Simulation summary

Within DFT (r2SCAN), BaIrCu2 (space group R-3m) is found to have a CIE L* of 76, a CIELAB a* of 1, a CIELAB yellow-blue coordinate b* of -2 and a CIELAB chroma C* of 2. Within r2SCAN+rVV10, K2TcBrCl5 (space group I4mm) is found to have an electron effective mass in the ab plane of 1.4 m_0. Within DFT (r2SCAN), YPt4Al (space group Cmmm) is found to have a resistivity–mean free path product along the worst axis of 21.5 ×10⁻¹⁶ Ω m². Ba2LaRuO6 (space group R-3) was studied in DFT (r2SCAN), where its average volume of barium atoms by Bader partitioning equals 23.5 Å³, its average volume of lanthanum atoms by Bader partitioning equals 17.3 Å³, its average volume of ruthenium atoms by Bader partitioning equals 9.7 Å³ and its average volume of oxygen atoms by Bader partitioning equals 13.8 Å³. Within r2SCAN+rVV10 shifted to the HSE06 gap, SrCd2Br6·8H2O (space group P2_12_12) is found to have a photon energy at which the direct absorption coefficient reaches 1 μm⁻¹ of 4.57 eV, a computed absorption onset relative to the band gap of 0.23 eV, a photon energy at which the direct absorption coefficient reaches 10 μm⁻¹ of 5.20 eV, a direct optical absorption coefficient α at λ = 589 nm of 0.00 per μm and an ideal solar cell efficiency η (thickness L = 0.5 μm, direct absorption) of 0.0 %. PdF2 (space group P21/c) was studied in r2SCAN+rVV10, where its distance to the convex hull equals 74 meV/atom, its cohesive energy Ec equals 3.43 eV per atom and its ρ equals 5.96 g/cm3. As measured, PdF2 (phase not stated) has a cohesive energy of 3.46 eV per atom (heats of formation). As measured, PdF2 (tetragonal, P42/mnm) has a density of 5.76 g/cm³ (298 K). HfNb2Sb (space group Cmcm) was studied in DFT (r2SCAN), where its unscreened Drude plasma energy equals 3.41 eV, its lowest unscreened intraband plasma energy over electric-field directions equals 2.50 eV, its lowest plasmon energy equals 19.21 eV, its solar-weighted absorptance of an optically thick sample equals 43 %, its daylight transmittance of a 10 nm film equals 23 % and its hyperbolic bandwidth equals 0.00 eV. Y4AuTe (space group Pnma) was studied in DFT (r2SCAN), where its magnetization equals 0.068 T and its spin polarization P at the Fermi energy equals -22 %.